Computed values

According to PBEsol, Al<sub>2</sub>Ru<sub>3</sub>Y [P6/mmm, hexagonal] (remark: doubtful: the average over energy may be far from the value at the Fermi level itself, and can even change the other way) has a density of states within about 0.4 eV of the Fermi energy of 1.106 states/eV per atom.
At the r2SCAN level, a neutral Zr-on-Ti antisite in HfZrTiN3 [P3m1] (24-atom cell) shows a density of states within about 0.4 eV of the Fermi energy of 0.329 states/eV per atom.
According to PBE, Au<sub>5</sub>Mo [P-3m1, trigonal] has a density of states within about 0.4 eV of the Fermi energy of 0.830 states/eV per atom, a directionally averaged bare plasma frequency of 3.370 eV, an in-plane Drude plasma frequency of 2.354 eV, an unscreened plasma frequency along c of 4.795 eV, a product of resistivity and electron mean free path, averaged over directions of 13.81 10⁻¹⁶ Ω m² and a ρλ figure of merit for basal-plane transport of 22.89 10⁻¹⁶ Ω m².
At the r2SCAN+rVV10 level, GaCoAgO<sub>3</sub> [Pmn2<sub>1</sub>, orthorhombic] shows a density of states within about 0.4 eV of the Fermi energy of 0.170 states/eV per atom, an electron spin polarization in an energy window around E<sub>F</sub> of -83.47 % and a maximum local spin moment of 2.477 μB.
According to PBEsol, Si<sub>2</sub>GeSn [P3m1, trigonal] has a density of states within about 0.4 eV of the Fermi energy of 0.103 states/eV per atom.
According to PBE, a substitutional Ni impurity (Ni<sub>Mn</sub>) in Mn (elemental manganese) [Fm-3m, cubic] (substitution level 1/27) (remark: doubtful) has a density of states within about 0.4 eV of the Fermi energy of 1.453 states/eV per atom.
According to r2SCAN, Sn substituting for As (Sn<sub>As</sub>) (next to 6 Sc) in Sc<sub>3</sub>ThAs<sub>4</sub> [Pm-3m, cubic] (Sn doping level: 6.25%) has a density of states within about 0.4 eV of the Fermi energy of 0.261 states/eV per atom.
According to PBEsol, neutral antisite Si on the C sublattice (Si<sub>C</sub>) in GeSi<sub>4</sub>C [P3m1, trigonal] (24-atom supercell) has a density of states within about 0.4 eV of the Fermi energy of 0.117 states/eV per atom.
According to LDA, Cd substituting for Li (Cd<sub>Li</sub>) in Pt<sub>2</sub>Li [Fd-3m, cubic] (substitution level 1/8) has a density of states within about 0.4 eV of the Fermi energy of 0.396 states/eV per atom.
According to r2SCAN, Pt<sub>8</sub>GeSi<sub>7</sub> [Pm, monoclinic] has a density of states within about 0.4 eV of the Fermi energy of 0.232 states/eV per atom.
According to r2SCAN, Se substituting for C (Se<sub>C</sub>) (site 1 of 3) in Ta<sub>5</sub>ZrC<sub>6</sub> [P-3m1, trigonal] (substitution level 1/24) has a density of states within about 0.4 eV of the Fermi energy of 0.259 states/eV per atom.
According to revPBE, a neutral Hf-site vacancy (V<sub>Hf</sub>) in ZrHfN<sub>2</sub> [P-6m2, hexagonal] (36-atom supercell) has a density of states within about 0.4 eV of the Fermi energy of 0.264 states/eV per atom.